DFT results

InZnPtZr (space group F4̄3m, No. 216); r²SCAN; L* value 74; CIELAB red-green coordinate a* -1; yellowness (b*) -1; chroma C* 2
Sc8PtGa2 (space group C2/m); r²SCAN; gallium electric field gradient (V_zz) 4.59 ×10²¹ V/m²; asymmetry parameter η of the Ga EFG tensor 0.08; Ga quadrupolar coupling constant C_Q (absolute value) 19.0 MHz; highest-frequency Ga NQR line 9.50 MHz
Na3AsBr6 (space group P21/c); r2SCAN+rVV10; arsenic electric field gradient (V_zz) 0.80 ×10²¹ V/m²; asymmetry parameter η of the As EFG tensor 0.91; As quadrupolar coupling constant C_Q (absolute value) 6.05 MHz; highest-frequency As NQR line 3.41 MHz
Bi₂InBa₂ (space group Cmc2₁, No. 36); r2SCAN+rVV10; formation energy per atom -0.9 eV atom⁻¹
Y₂Br₂F (space group C2/m, No. 12); r2SCAN+rVV10; energy offset between the first and second valence bands 0.39 eV
TaCoLaBaO₆ (space group Cm, No. 8); r2SCAN+U; hole effective mass at 26° from the normal to the bc plane 3.5 mₑ; hole effective mass along b 4.0 mₑ; hole mass along an axis tilted 9° from [101̄] 15 mₑ
Cu₂LiO₂ (space group Pnma, No. 62); r2SCAN+U; Bader volume averaged over Li sites 3.0 Å³; Bader volume averaged over Cu sites 11.6 Å³; Bader volume averaged over O sites 12.0 Å³
UIn₂I₄Cl₂ (space group C2/m, No. 12); r2SCAN+rVV10; indium electric field gradient (V_zz) 0.59 ×10²¹ V/m²; asymmetry parameter η of the In EFG tensor 0.63; In quadrupolar coupling constant C_Q (absolute value) 11.0 MHz; highest-frequency In NQR line 1.78 MHz; iodine electric field gradient (V_zz) -9.36 ×10²¹ V/m²; asymmetry parameter η of the I EFG tensor 0.17
Ga₃CoNa₃O₈ (space group R3̄m, No. 166); r2SCAN+U; total magnetic moment per atom 0.1 μ_B/atom
Au₂BaGeTe₂Se₂ (space group C2, No. 5); r2SCAN+rVV10 shifted to the HSE06 gap; real part of the refractive index for E ∥ b at 589 nm 3.15; RI at 589 nm (close to the ab-plane normal) 3.22; principal refractive index at 589 nm (5° from a) 3.52
BaP₃ (space group C2/m, No. 12); r2SCAN shifted to the HSE06 gap; calculated offset of the absorption onset above the band gap 0.50 eV; lowest photon energy with direct absorption coefficient α_dir ≥ 10 μm⁻¹ 2.13 eV; direct contribution to the absorption coefficient at 589 nm 9.6 per μm; ideal solar cell efficiency η (thickness L = 0.5 μm, direct absorption) 10.5 %
Zn₇Ag₂Sc₃ (space group R3̄m, No. 166); r²SCAN; worst-axis ρ_0λ 13.7 ×10⁻¹⁶ Ω m²
InCsGe (space group P4/nmm, No. 129); r²SCAN; formation energy per atom -0.2 eV atom⁻¹
Sn₄Co₃ (space group R3̄m, No. 166); r²SCAN; shortest Co–Co distance 2.36 Å; distance between the nearest cobalt and tin atoms 2.63 Å
MnTlBr₂Cl (space group P4/mmm, No. 123); r2SCAN+U+rVV10 shifted to the HSE06 gap; lowest photon energy with direct absorption coefficient α_dir ≥ 1 μm⁻¹ 4.69 eV; calculated offset of the absorption onset above the band gap 0.43 eV; lowest photon energy with direct absorption coefficient α_dir ≥ 10 μm⁻¹ 5.03 eV; direct contribution to the absorption coefficient at 589 nm 0.00 per μm; ideal solar cell efficiency η (thickness L = 0.5 μm, direct absorption) 0.0 %
SnPd₂LaP (space group P4/nmm, No. 129); r²SCAN; calculated band-gap energy 0.0 eV